## Ti4NbMoAl2 in Amm2
r²SCAN results
D_calc: 5.52 g cm⁻³
energy above the convex hull of competing phases: 11 meV atom⁻¹
cohesive energy: 5.07 eV per atom
D(E_F): 0.86 per eV per atom

## Bi2Cu2O5 in R-3m
r2SCAN+rVV10 results
formation energy per atom: -0.85 eV per atom